Q: What does HSE06 hybrid DFT give for the (100) surface plane of HfFeNiSi₂ [I-4m2] (slab thickness = 5.5 Å)?
A: The calculated bandgap is 0.00 eV.

Task: estimate the BEEF-vdW result for SrCaInN [Cmcm].
Answer: calculated bandgap 0.00 eV

Task: estimate the r2SCAN+D4 result for the (010) surface plane of Cs₂Zn₂STe₂ [C2/m] (slab thickness = 11.0 Å).
Answer: calculated bandgap 2.44 eV

Task: estimate the HSE06 hybrid DFT result for Ba₅Se₃STe [Imm2].
Answer: calculated bandgap 2.61 eV

Task: estimate the HSE06 hybrid DFT result for the (010) surface plane of KLiBr₂ [Cmcm] (slab thickness = 21.7 Å).
Answer: calculated bandgap 5.20 eV

Q: What does PBEsol+SOC give for the (100) surface plane of PuOF [P4/nmm] (slab thickness = 7.8 Å) (remark: doubtful)?
A: The calculated bandgap is 0.00 eV.

Task: estimate the HSEsol result for AgAlClBr₃ [P1].
Answer: calculated bandgap 4.57 eV

Q: What does r2SCAN+SOC give for the (110) surface plane of TaAu₂Cu [P4mm] (slab thickness = 4.1 Å)?
A: The calculated bandgap is 0.00 eV.